First-principles data

[RPBE + dilute-defect thermodynamics] Ni5Al3 (space group Cmmm), Ni on Al's site, site of multiplicity 2 and symmetry mmm, with the a axis shorter than b (remark: not checked against measurements): effective defect formation energy E_f,eff from the local Arrhenius slope of concentration at 300 °C, stoichiometric compound = 0.41 eV, E_f^eff (300 °C, 0.2 at.% excess Al) = 0.83 eV, E_f^eff (300 °C, 0.2 at.% excess Ni) = 0.00 eV
[r²SCAN + dilute-defect thermodynamics] RhSi (space group Pnma, No. 62), native silicon interstitial (Si_i), most favourable hollow-site position identified, excluding dumbbell configurations (remark: not checked against measurements): effective defect formation energy E_f,eff from the local Arrhenius slope of concentration at 300 °C, stoichiometric compound = 2.95 eV, E_f^eff (300 °C, 0.2 at.% excess Rh) = 4.56 eV, E_f^eff (300 °C, 0.2 at.% excess Si) = 1.46 eV
[r²SCAN + dilute-defect thermodynamics] Al3Li (space group Pm-3m, No. 221), native aluminum interstitial (Al_i), most favourable hollow-site position identified, excluding dumbbell configurations (remark: not checked against measurements): effective defect formation energy E_f,eff from the local Arrhenius slope of concentration at 300 °C, stoichiometric compound = 2.47 eV, E_f^eff (300 °C, 0.2 at.% excess Al) = 2.44 eV, E_f^eff (300 °C, 0.2 at.% excess Li) = 2.49 eV
[r²SCAN + dilute-defect thermodynamics] LuSi (space group Cmcm), Si on Lu's site (remark: not checked against measurements): effective defect formation energy E_f,eff from the local Arrhenius slope of concentration at 300 °C, stoichiometric compound = 2.90 eV, E_f^eff (300 °C, 0.2 at.% excess Lu) = 7.12 eV, E_f^eff (300 °C, 0.2 at.% excess Si) = 0.00 eV